Simulation summary

Cr2Co3Zn (space group #123) by r²SCAN => CIE L* 82, CIELAB a* -1, CIELAB b* 0.00, C* value in CIELAB color space 1